DFT results

* lanthanum gold silicide LaAuSi₂ [R3̄m, no. 166]: PET-OMAD-S (machine-learned potential) (remark: doubtful: it relaxed to a cell whose proportions differ from the given one's by over 8%; without LO-TO splitting) highest phonon wavenumber at q = 0 (without LO–TO splitting) 254 cm^-1
* hafnium zirconium titanium selenide Hf₂ZrTiSe₈ [P3m1, no. 156]: r²SCAN+D3(BJ) density 6.376 g/cm³, mean nearest-neighbour distance 2.645 Å, unit cell dimension a 3.715 Å, unit-cell parameter c 24.57 Å, average Ti-site bond length (6 nearest neighbors) 2.587 Å
* HgZnSn2P4 [I-4]: hybrid DFT (HSE06) ΔHf -0.1 eV/atom
* full-Heusler MnCo₂Al, under biaxial strain of -0.8% in the (001) plane: r²SCAN+rVV10 magnetic moment per atom 1.0 Bohr magnetons per atom; vs expt.: unstrained MnCo2Al (Fm-3m): saturation moment per atom = 1.01 μB (bulk)